DFT results

At the r2SCAN meta-GGA level, Ca2MgPAs in Cmc21 (+0.8% isotropic strain within the (010) plane) shows an energy relative to the unstrained structure of 0.996 meV per atom and an average in-plane normal stress (+ tensile, − compressive) of 0.809 GPa. At the PET-OMat-S (machine-learned potential) level, AuAlS2 in C2/c (+1.5% biaxial strain in the (001) plane) shows an energy relative to the unstrained structure of 3.230 meV per atom and an average in-plane normal stress (+ tensile, − compressive) of 1.794 GPa. According to r2SCAN meta-GGA, chalcopyrite AgAlS2 in I-42d (+2.4% biaxial strain in the (001) plane) has an energy relative to the unstrained structure of 4.463 meV per atom and an average in-plane normal stress (+ tensile, − compressive) of 1.403 GPa. According to PET-MAD-S 1.6 (machine-learned potential), chalcopyrite cadmium silicon arsenide (+2% (100) biaxial strain, out-of-plane dimension fixed) has an energy relative to the unstrained structure of 8.037 meV per atom and an average in-plane normal stress (+ tensile, − compressive) of 2.573 GPa. At the DFT (PBEsol) level, In4AlAs4Sb in R3m (+1.5% shear strain between [1-100] and [11-20]) shows an energy relative to the unstrained structure of 0.572 meV per atom and a τ_shear of 0.440 GPa. At the DFT (PBEsol) level, half-Heusler NbIrGe in F-43m (uniaxial strain ε = +3% along [111]) shows an energy relative to the unstrained structure of 11.60 meV per atom and a σ (uniaxial, tension positive) of 7.138 GPa. According to rVV10, W3MoS4Te4 in P3m1 (-3% biaxial strain in the (0001) plane, other dimensions held) has an energy relative to the unstrained structure of 26.86 meV per atom and an average in-plane normal stress (+ tensile, − compressive) of -6.868 GPa. At the MACE-MPA-0 (machine-learned potential) level, tetragonal zircon bismuth orthovanadate (uniaxial strain ε = +1.6% along [100]) shows an energy relative to the unstrained structure of 1.730 meV per atom and a σ (uniaxial, tension positive) of 2.268 GPa.